Simulation summary

Atomic fluorine adsorbed on the (110) surface of nickel monoaluminide (Pm3̄m, cubic) (unreconstructed vicinal (5 4 1̄) surface, steps along [11̄1], terrace width 10.5 Å, one F per 9.9 Å of step length, F at a mid-terrace site coordinated to 1 terrace Al) was studied in r²SCAN+rVV10 on rescaled PBEsol geometries (remark: not checked against measurements), where its ΔE vs. lowest-energy terrace site equals 0.08 eV.
Adsorbed atomic H on the (111) surface of Co (Fm-3m) (unreconstructed, with the B step (close-packed, with a triangular microfacet), on the vicinal (332) surface with terraces 11.3 Å wide, one H per 7.3 Å of step, with H at the step, in an hcp hollow, bonded to 2 Co of the terrace and 1 Co of the step's edge) was studied in GGA-PBEsol (remark: not checked against measurements), where its ΔE vs. lowest-energy terrace site equals 0.06 eV.
Atomic fluorine adsorbed on the (100) surface of titanium mononitride (Fm3̄m, cubic) (unreconstructed vicinal (501) face with terraces 10.5 Å across, ledges along [010] decorated with one F per 8.4 Å, each binding to 1 Ti in the edge row and 1 Ti at the foot of the ledge) was studied in r²SCAN+rVV10 on rescaled PBEsol geometries (remark: not checked against measurements), where its ΔE vs. lowest-energy terrace site equals -0.95 eV.